Computed values

| Formula | Space group | Functional | Remark | Enthalpy of formation [eV/atom] |
|---|---|---|---|---|
| MgSnSSe | R3m | PBE | - | -0.8 |
| Mg2FeNbO6 | P21/m | PBE+U | - | -2.7 |
| GeBiSbSe₄ | I4̄m2 | PBEsol | - | -0.2 |
| MgLiBi | P4/nmm | RPBE+D3 | - | -0.5 |
| CdSe₅ | Pmn2₁ | LDA | doubtful: it includes the strain energy of another functional's geometry | 0.1 |
| AgCuGeTe3 | Cm | SevenNet-l3i5 (machine-learned potential) | - | -0.1 |
| TiVGe₂Si₂ | C2 | LDA | doubtful: it includes the strain energy of another functional's geometry | -0.5 |
| Mn₈RuZn₇Bi₈ | Fm3̄m | PBE | - | 0.2 |
| WGeSi₂O₈ | Pm | PBEsol | doubtful: it includes the strain energy of another functional's geometry | -2.3 |
| MgW₂ | Fd3̄m | PET-OMAD-S (machine-learned potential) | - | 0.5 |
| SmRu₃Si₂ | P6/mmm | PBEsol | - | -0.6 |
| PbPtS₄ | P3̄m1 | SevenNet-0 (machine-learned potential) | doubtful: it includes the strain energy of another functional's geometry | -0.1 |
| TaWTe₄ | P6̄m2 | LDA | doubtful: it includes the strain energy of another functional's geometry | -0.2 |
| ordered NaIn₀.₅Ga₀.₅ | F4̄3m | SevenNet-l3i5 (machine-learned potential) | - | -0.1 |
| Th₂Cu | I4/mcm | PET-OMat-S (machine-learned potential) | - | -0.1 |
| ordered Hf₀.₅Zr₀.₅VO₄ | P422 | PBEsol | - | -3.0 |